Computed values

| crystal | space group | case | method | remark | result |
|---|---|---|---|---|---|
| layer of (100)-oriented o-Hf₀.₅Zr₀.₅O₂ with an amorphous SiO₂ underlayer | - | Si atom (bonded to 4 O at 1.59 to 1.80 Å; 2.7 Å from the defect's centre; 4.5 Å into the amorphous SiO2 from the interface) at an O vacancy (charge +2; 5.7 Å into the amorphous SiO2 from the interface) in a stack | HSE06 ΔSCF | atoms' shifts narrowly missed their lab check; one small model of the interface; the alloy is an ordered stand-in; includes a wider rearrangement of the stack; the frozen core made Si's shifts 12% too large in test molecules | core-level Si 2p binding-energy shift (relative to the same atom without the defect) 1.31 eV |
| gas-phase dissociative ionization e⁻ + LaCl3(NMe3) → LaCl3⁺ + NMe3 + 2 e⁻ | - | - | ωB97M-V//ωB97X-D3(BJ) | not checked against measurements | thermochemical threshold energy at 0 K 11.62 eV |
| HBr on clean amorphous Al₂O₃ | - | coverage 0.90 per nm², reacted: split into Br (on Al) and H (on O), 1 Br-H bond opened | rev-vdW-DF2//r2SCAN+rVV10 | not checked against measurements; one small patch, and a learned potential made the glass; other products may be lower | reactive adsorption energy from the gas (negative if exothermic) -2.16 eV |
| gaseous Mg(allyl)2 | - | name: bis(allyl)magnesium | G0W0@ωB97X-D3(BJ)//ωB97X-D3(BJ) | not checked against measurements | binding energy of occupied level 2 (counted from the highest, with levels of like energy grouped) 11.3 eV; binding energy of occupied level 3 (counted from the highest, with levels of like energy grouped) 12.3 eV; binding energy of occupied level 4 (counted from the highest, with levels of like energy grouped) 13.0 eV; binding energy of occupied level 5 (counted from the highest, with levels of like energy grouped) 13.3 eV; binding energy of occupied level 6 (counted from the highest, with levels of like energy grouped) 14.6 eV; binding energy of occupied level 7 (counted from the highest, with levels of like energy grouped) 16.1 eV |
| otherwise clean InAs(110) | - | reaction Al(CH3)2* → AlCH3* + CH3* (decomposition of an adsorbed fragment; the group's CH3 moves to a surface In atom that is bonded to its site, and its Al atom bonds to a surface As atom that is two bonds from its site) at two bonded surface atoms (In-CH3 and As-Al(CH3)2), 1.57 nm² cell | transition-state theory on rev-vdW-DF2//r2SCAN+rVV10 | r2SCAN+rVV10 missed its lab check on barriers; the surface rearranged as it relaxed | log10 of the rate constant of crossing the barrier in s⁻¹ (from the start of the path, 400 °C) 6.1; log10 of the rate constant of crossing the barrier in s⁻¹ (from the start of the path, 550 °C) 7.3; log10 of the rate constant of crossing the barrier in s⁻¹ (from the start of the path, 700 °C) 8.1 |
| amorphous mixed oxide of indium, gallium and zinc in the atomic proportions 2:1:2 | - | O atom (bonded to 2 In and 2 Zn; 3.07 Å from the defect) at an O vacancy (charge +2; the missing O was bonded to 3 In and 1 Zn; nearest metals Zn at 2.0 Å, In at 2.2 Å, In at 2.6 Å, Zn at 2.8 Å and In at 3.2 Å) | HSE06 on r2SCAN geometries | such values missed their lab check; a learned potential made the glass | quadrupole coupling C_Q of ¹⁷O 2.24 MHz |
| amorphous In-Zn-O with In:Zn = 5:1 | - | O atom (bonded to 3 In and 1 Zn at 1.99 to 2.29 Å), undefected host, quenched structure no. 4 | r2SCAN meta-GGA | such values missed their lab check; a learned potential made the glass; the sign means little, as η is near 1 | quadrupole coupling C_Q of ¹⁷O 2.43 MHz; field-gradient asymmetry η 0.93 |
| SiC | F4̄3m | O_C at the (111) intrinsic stacking fault, net charge 0 e | r2SCAN (VASP) | the charge may not stay on the guest | Bader charge of O (on the site nearest the fault plane) -1.7 e; shortest O-Si distance (on the site nearest the fault plane) 1.861 Å; displacement of O off its site (on the site nearest the fault plane) 0.28 Å; Bader charge of O (far from the fault) -1.7 e; shortest O-Si distance (far from the fault) 1.882 Å; displacement of O off its site (far from the fault) 0.27 Å |